We ran HSE on Al2SiTe (I-42d) and found that its theoretical direct gap E<sub>g</sub>^dir is 1.58 eV. When CaSb2Te4 (R-3m) is calculated with HSEsol, the theoretical direct gap E<sub>g</sub>^dir is 0.77 eV, the theoretical band-gap energy (incl. SOC) is 0.41 eV, the ρ is 5.91 g/cc and the energy above the lowest-energy combination of other phases is 43 meV/atom. We ran HSE on Sr3(BO3)2 (R-3c) and found that its theoretical direct gap E<sub>g</sub>^dir is 6.32 eV and its theoretical band-gap energy (incl. SOC) is 6.29 eV. We ran HSE06+D3 on Hg<sub>2</sub>InB<sub>3</sub>C<sub>16</sub>N<sub>16</sub> (No. 156) and found that its theoretical direct gap E<sub>g</sub>^dir is 6.11 eV, its theoretical band-gap energy (incl. SOC) is 5.97 eV, its ρ is 2.29 g/cc and its energy above the lowest-energy combination of other phases is 708 meV/atom. When Nb<sub>2</sub>Gd<sub>4</sub>Na<sub>2</sub>K<sub>2</sub>O<sub>13</sub> (No. 15) is calculated with HSE, the theoretical direct gap E<sub>g</sub>^dir is 5.49 eV and the theoretical band-gap energy (incl. SOC) is 5.47 eV. We ran HSE on orthorhombic TiLa<sub>2</sub>O<sub>5</sub> and found that its theoretical direct gap E<sub>g</sub>^dir is 5.26 eV and its theoretical band-gap energy (incl. SOC) is 5.12 eV. When SnCdCu<sub>2</sub>SeS<sub>3</sub> (No. 8) is calculated with HSE06+D3, the theoretical direct gap E<sub>g</sub>^dir is 1.16 eV, the theoretical band-gap energy (incl. SOC) is 1.15 eV, the ρ is 5.19 g/cc and the energy above the lowest-energy combination of other phases is 2 meV/atom. We ran HSE on Ta<sub>4</sub>SrO<sub>11</sub> (No. 182) and found that its theoretical direct gap E<sub>g</sub>^dir is 5.23 eV, its theoretical band-gap energy (incl. SOC) is 4.90 eV, its ρ is 7.85 g/cc and its energy above the lowest-energy combination of other phases is -17 meV/atom. We ran HSE on Ag2O3 (Fdd2) and found that its theoretical direct gap E<sub>g</sub>^dir is 2.12 eV, its ρ is 6.90 g/cc and its energy above the lowest-energy combination of other phases is 318 meV/atom. In experiments on it, the density is 7.084 g/cm³. We ran HSEsol on MgCN2 (R-3m) and found that its theoretical direct gap E<sub>g</sub>^dir is 5.75 eV, its ρ is 2.50 g/cc and its energy above the lowest-energy combination of other phases is -284 meV/atom. We ran HSE on Zn<sub>2</sub>Cs<sub>3</sub>F<sub>7</sub> (No. 139) and found that its theoretical direct gap E<sub>g</sub>^dir is 7.42 eV. When TiCu<sub>2</sub>Cs<sub>2</sub>Te<sub>4</sub> (No. 21) is calculated with HSE, the theoretical direct gap E<sub>g</sub>^dir is 2.01 eV and the theoretical band-gap energy (incl. SOC) is 1.54 eV.